DFT results

(1 0 1) Sn2V surface (I4/mcm, No. 140), 8.3-Å-thick slab / DFT-r2SCAN / electronic DOS in a window of about ±0.2 eV centered on the Fermi energy 0.592 states/eV per atom